At the HSE06 level, GaSe5SrTa (C2/c) shows a calculated electronic band gap of 0.29 eV. According to HSE12s, PtAl5 (P-3m1) has a calculated electronic band gap of 0.00 eV. At the r2SCAN level, B3GaP3Sb (Cm) shows a calculated electronic band gap of 0.33 eV. At the r2SCAN-L level, InSb3STe2Se3 (Cm) shows a calculated electronic band gap of 0.42 eV.